According to r2SCAN, the (111) surface of Co2VSi in Fm-3m (ending in half a plane of Si over Co) has a specific surface energy of 2.73 J/m².

At the r²SCAN+rVV10 level, the (010) surface of BaPdSb2 in Cmcm (ending in Sb over Ba) shows a specific surface energy of 0.92 J/m².

At the r2SCAN level, SrPtZn(100) surface in No. 62 (outermost layer Sr, subsurface Zn) shows a specific surface energy of 0.87 J/m².

According to r2SCAN, Sc6Ru5Si(100) surface in No. 65 (outermost layer Sc6Ru5Si, subsurface Sc6Ru5Si) has a specific surface energy of 1.92 J/m².

According to r²SCAN+rVV10, BiInS3(103) surface in No. 62 (outermost layer BiS, subsurface S, 3 S, InS and BiIn) has a specific surface energy of 0.49 J/m².

According to r2SCAN, the (110) surface of CaCuRhO4 in Imma (ending in half a plane of Ca over 2 O) has a specific surface energy of 1.12 J/m².

According to r2SCAN, Y4CrOS6(110) surface in No. 31 (outermost layer a half-occupied layer of Cr, subsurface 2 S) has a specific surface energy of 0.72 J/m².

According to r2SCAN, Sr2YInS5(100) surface in No. 36 (outermost layer Sr2YInS5, subsurface Sr2YInS5) has a specific surface energy of 0.96 J/m².

At the r2SCAN level, Mg2PdF8(001) surface in No. 12 (outermost layer 2 F, subsurface MgF2) shows a specific surface energy of 0.27 J/m².

According to r²SCAN+rVV10, SrPd2Bi2(101) surface in No. 129 (outermost layer PdBi, subsurface PdBi and Sr) has a specific surface energy of 0.94 J/m².

According to r²SCAN+rVV10, Na2Sn(OH)6(01-12) surface in No. 148 (outermost layer H, subsurface O and Na) has a specific surface energy of 0.45 J/m².

At the r²SCAN+U level, the (01-1) surface of KNaFeSi4O10 in P-1 (ending in O over Fe) shows a specific surface energy of 0.64 J/m².

At the r²SCAN+rVV10 level, rock salt LaBi(110) surface (outermost layer a half-occupied layer of LaBi, subsurface LaBi) shows a specific surface energy of 0.93 J/m².

At the r²SCAN+rVV10 level, ScGeSe3(010) surface in No. 36 (outermost layer Se, subsurface Se and Ge) shows a specific surface energy of 0.14 J/m².

According to r2SCAN, the (001) surface of ZrCr2 in I41/amd (ending in half a plane of Cr over Zr) has a specific surface energy of 1.99 J/m².

At the r2SCAN level, ZnAlON(100) surface in No. 29 (outermost layer ZnAlON, subsurface ZnAlON) shows a specific surface energy of 1.74 J/m².

According to r2SCAN, Fe8Al2Si(51-1) surface in No. 12 (outermost layer Fe8Al2Si, subsurface Fe8Al2Si) has a specific surface energy of 2.08 J/m².

According to r²SCAN+rVV10, CsOH·3H2O(100) surface in No. 14 (outermost layer a half-occupied layer of H, subsurface a half-occupied layer of O, a half-occupied layer of H and 2 H) has a specific surface energy of 0.37 J/m².

According to r2SCAN, the (010) surface of TiMoN2 in Pmmn (ending in half a plane of N over TiMo) has a specific surface energy of 3.17 J/m².

At the r2SCAN level, La3Nb8O24(20-1) surface in No. 12 (outermost layer a half-occupied layer of La2O2, subsurface 2 O) shows a specific surface energy of 1.25 J/m².

According to r2SCAN, the (0001) surface of η-Ti3N2 in R-3m (ending in Ti over N) has a specific surface energy of 2.68 J/m².

According to r²SCAN+U, K2MnV2O7(001) surface in No. 113 (outermost layer 2 K, subsurface 2 O) has a specific surface energy of 0.35 J/m².

According to r2SCAN, the (10-10) surface of Nb2NiAl3 in P63/mmc (ending in Nb2Al over 2 Al) has a specific surface energy of 2.27 J/m².

According to r2SCAN, ZrTi7N8(110) surface in No. 225 (outermost layer a half-occupied layer of Ti4N4, subsurface ZrTi3N4) has a specific surface energy of 2.92 J/m².

At the r²SCAN+U level, Co3V2O8(110) surface in No. 36 (outermost layer O, subsurface a half-occupied layer of O and CoVO) shows a specific surface energy of 0.90 J/m².

According to r2SCAN, LiRh(0001) surface in No. 187 (outermost layer a half-occupied layer of Li, subsurface Rh) has a specific surface energy of 1.28 J/m².

According to r2SCAN, IrSbS(100) surface in No. 29 (outermost layer SbS, subsurface Ir) has a specific surface energy of 1.28 J/m².

According to r2SCAN, SrAu2Ge2(101) surface in No. 139 (outermost layer a half-occupied layer of Sr, subsurface Au) has a specific surface energy of 0.75 J/m².

According to r2SCAN, TbAg2Si2(001) surface in No. 139 (outermost layer a half-occupied layer of Ag, subsurface Si) has a specific surface energy of 1.27 J/m².

According to r2SCAN, CaZn2Si2(001) surface in No. 139 (outermost layer a half-occupied layer of Ca, subsurface Si) has a specific surface energy of 1.00 J/m².

According to r²SCAN+rVV10, BaPdTe(0001) surface in No. 194 (outermost layer a half-occupied layer of Ba, subsurface PdTe) (remark: The ionisation energy lies outside the usual range, so it may be wrong) has a specific surface energy of 0.95 J/m².

According to r2SCAN, Rb2NbF6(01-11) surface in No. 164 (outermost layer 2 F, subsurface F) has a specific surface energy of 0.19 J/m².